{"formula": "amorphous ternary oxide containing indium and zinc in a mole ratio of 1 to 5", "case": "Zn atom (bonded to 4 O; 3.25 Å from the defect) at an O vacancy (charge +2; the missing O was bonded to 4 Zn; nearest metals Zn at 1.7 Å, Zn at 2.4 Å, Zn at 2.7 Å, Zn at 2.9 Å and In at 3.1 Å)", "xc": "LAK on r2SCAN geometries", "remark": "such values missed their lab check; a learned potential made the glass; includes a lasting rearrangement of the glass", "quadrupole coupling C_Q of ⁶⁷Zn [MHz]": -16.4}
{"formula": "cubic cobalt monosilicide", "sg": "P2_13, No. 198", "case": "sulfur interstitial migration, p(S2) = 1 bar, dilute-solution approximation, compound formation neglected", "xc": "r2SCAN+rVV10 + harmonic transition-state theory on rescaled r2SCAN geometries and vibrations", "remark": "not checked against measurements; the small cell strains the interstitial, raising its energy; the small cell strains the saddle, raising its energy", "log10 of the permeability in atoms/(m s) (100 °C)": -75.1, "log10 of the permeability in atoms/(m s) (400 °C)": -34.4, "log10 of the permeability in atoms/(m s) (800 °C)": -15.5}